compound; space group; system; theory; result; observed
CaTi2B6; P6/mmm; -; GGA-PBE; "elastic shear modulus 193.5 GPa; E-modulus 437 GPa"; -
La2Co6Ni11C3; R-3m; -; r²SCAN; net magnetic moment μ 0.63 μ_B/atom; -
tetragonal Sr3V2Re2O12; P4mm; -; r²SCAN+U; net magnetic moment μ 0.00 μ_B/atom; -
tetragonal U2PtC2; I4/mmm; -; r²SCAN; "density 14.55 g cm⁻³; energy above the convex hull of competing phases 0 meV per atom; cohesive energy 6.86 eV/atom; total density of states (TDOS) at EF 0.64 per eV per atom"; -
cubic SrTiO3; Pm-3m; -; an optimally tuned hybrid with spin-orbit coupling; calculated electronic band gap 3.62 eV; band gap = 3.2 eV (298 K)
tetragonal Mn2PtGa; I4/mmm; -; r²SCAN; "largest atomic magnetic moment 3.85 μ_B; magnetization 0.00 T; magnitude of the spin polarisation of the Fermi-level density of states 0.0 %; energetic preference for ferromagnetism over the lowest-lying alternative ordering -88.5 meV per magnetic atom"; -
triclinic CuIrF6; P-1; -; r²SCAN; "largest atomic magnetic moment 0.75 μ_B; magnetization 0.24 T; energetic preference for ferromagnetism over the lowest-lying alternative ordering 10 meV per magnetic atom"; -
hexagonal NbBe5; P6/mmm; no spin; r²SCAN; formation energy -0.21 eV/atom; -